Ge dangling-bond defect of the Ge_2O≡Ge type near the interface of Al2O3 on Ge(001), 0.3 Å into the Ge from interface 2, the lower (001) face of Ge against Al2O3, total charge 0, reaction: Ge-H + H2O → Ge-OH + H2 / r2SCAN (remark: one path at one site in one model; not checked against measurements) / E_TS − E_IS 1.67 eV / E_TS − E_FS 0.75 eV / ΔE = E_final − E_initial 0.92 eV
bare Mo(110) surface, one impact of a neutral 50 eV Ar atom, θ_i = 55° from the normal, impact parameters b_1 = 1.28 Å and b_2 = 1.59 Å (both top-layer Mo), T_s = 0 K, at F_max on the projectile / r2SCAN+rVV10 on r2SCAN geometries (remark: not checked against measurements; one trajectory, not a mean) / E_pot − E_pot(slab at rest, projectile at ∞) 12.25 eV